Computed values

| compound | symmetry | case | theory | remark | result |
|---|---|---|---|---|---|
| 0.5 ML O(3-fold hollow)/Mo(110)-(2×1) | - | O atom (in C4H10AlO; bonded to C and Al, and to Mo of the surface) of reacted AlMe2(OiPr) (split into C4H10AlO (on Mo and O) and CH3 (on Mo)), adsorbate coverage of 0.89 per nm² | PBEsol ΔSCF on r2SCAN+rVV10 geometries | its lab check passed, but had no case like this; other products may be lower | O 1s binding energy (referenced to the Fermi level, calibrated to one measured line) 531.81 eV |
| initially bare bixbyite Y2O3(111), after replacing 3.1 O per nm² by 2 Cl each | - | 1.94 nm² cell | r2SCAN+rVV10 | a rebuilt layer, which a real surface needn't reach | broken back-bond count per simulation cell 2 |
| amorphous InGaZnO4 with a low mass density of 5.24 g cm⁻³ | - | Ga atom (with a share of the trapped electrons; neighbours O at 1.85, 1.86 and 1.97 Å; nearest metal Ga at 2.67 Å; 1.67 Å from the defect) at an O vacancy (charge 0; the missing O was bonded to 2 Ga and 1 Zn; nearest metals Ga at 1.6 Å, Ga at 1.7 Å, Zn at 2.6 Å, Ga at 3.3 Å and Zn at 3.5 Å) | DFT (r2SCAN) | such values missed their lab check; a learned potential made the glass | nuclear quadrupole coupling constant C_Q of ⁷¹Ga 9.5 MHz; asymmetry parameter η of the electric field gradient tensor 0.27 |
| free-standing (001) slab of polar orthorhombic (Pca21) HfO2 with 6 cation layers | - | c is the polar axis, 1 O per 26 Å² exchanged for Cl on each surface (2 Cl per O), faces assigned from the as-cleaved polarization | HSE06 on r2SCAN+rVV10 geometries | not checked against measurements | energy of the parent bulk crystal relative to the bulk monoclinic (P21/c) phase 72.4 meV per cation |
| gas-phase reaction Al(CH3O)(CH3)2 → AlH(CH3)2 + HCHO | - | - | PBE0-D3(BJ) | the same calculation in ωB97M-V missed its lab check on main-group barriers; the saddle lies below the separated products | ΔH‡_298 (single step) 190.0 kJ/mol; ΔS‡ at 298 K and 1 bar for one step -14 J/(mol K) |
| monoclinic zirconium dioxide | P21/c | point defect Sb(Zr), charge 0, spin 1/2, about C1 symmetry, nucleus: O with 1 Sb at 2.01 Å and 2 Zr at 2.07 to 2.17 Å, 2.01 Å from the atom with the most spin | hybrid DFT (HSE06) | this charge is never the stable one | ¹⁷O Fermi contact term -46.2 MHz; ¹⁷O axial hyperfine parameter b with A∥ = a + 2b -12.5 MHz; nuclear quadrupole coupling constant of ¹⁷O -3.94 MHz; ηQ 0.35; N↑ − N↓ in the atom's Voronoi cell 0.073 electrons; s-orbital spin population in the atom's PAW sphere 0.006 electrons |
| the reaction TaI2* + H* → TaI* + HI* on N-terminated ε-TaN(10-11) | - | - | harmonic transition-state theory on optB88-vdW//rev-vdW-DF2 | the same calculation in rev-vdW-DF2 missed its lab check on barriers; no saddle, and the path may rise further | 200 °C forward rate constant per site at unit coverages, log10(k/s⁻¹) -17.4; 300 °C forward rate constant per site at unit coverages, log10(k/s⁻¹) -12.0; 400 °C forward rate constant per site at unit coverages, log10(k/s⁻¹) -8.1; log10(k_rev/s⁻¹) at 300 °C, per site at unit coverages 7.4 |
| gaseous C2H4 | - | name: ethylene | ωB97M-V//ωB97X-D3(BJ) | - | vertical ionization energy 10.53 eV; IE_ad 10.23 eV |